At the DFT-r2SCAN level, MgRh2 (space group Cm) shows a hyperbolic bandwidth of 0.00 eV and an average interband ε₂ between 800 and 2500 nm of 62. According to r2SCAN+rVV10, NaBaScCl6 (space group P-31c) has a me* (∥ ab) of 19 mₑ and an electron m* (∥ c) of 18 mₑ. According to r2SCAN+rVV10, C15H11FN2O3S (space group P-1) has an electron band mass of 4.80 mₑ. At the DFT-r2SCAN level, PdGa3 (space group Pnma) shows an E_form of -0.29 eV/atom. According to r2SCAN+U, LiCrAs2O7 (space group C2) has an electron band mass of 2.00 mₑ. According to DFT-r2SCAN, Mg5PdAl (space group P4/mmm) has a ρ × λ (worst axis) of 14.7 ×10⁻¹⁶ Ω m². According to r2SCAN+rVV10 shifted to the HSE06 gap, RbTlO (space group C2/m) has a calculated blueshift of the absorption onset from the bandgap of 0.66 eV, an absorption threshold for vertical transitions at α = 10 μm⁻¹ of 3.30 eV, an absorption coefficient at 589 nm from direct transitions of 0.00 per μm and an ideal solar cell efficiency for a 0.5 μm thick absorber with direct absorption only of 7.1 %. At the DFT-r2SCAN level, Sc8GeP3Se4 (space group R-3m) shows a lightness in the CIE L*a*b* color space of 64, a color coordinate a* of 2, a CIELAB b* of 2 and a colour coordinate C* (CIELAB) of 3.